| formula | symmetry | case | theory | density of states within about 0.2 eV of the Fermi level [states/eV per atom] | mean Fermi velocity [10⁵ m/s] | spin polarisation near the Fermi level [%] | largest spin moment on one atom [μB] | energy relative to the unstrained cell [meV/atom] | mean in-plane stress, positive in tension [GPa] | measured |
|---|---|---|---|---|---|---|---|---|---|---|
| L12 Fe3Pt | Pm-3m, #221 | +2.4% equibiaxial strain in (001) | PBEsol | 1.112 | 3.135 | -50.47 | 2.658 | 3.425 | 1.165 | unstrained Fe3Pt (Cu3Au type, Pm-3m): ordered moment = 2.7 μB (for Fe, 4.2 K, atomically ordered) |